DFT results

r²SCAN predicts that GdIrSi3 (space group I4mm) has a G of 68.6 GPa and a Young's modulus of 176 GPa.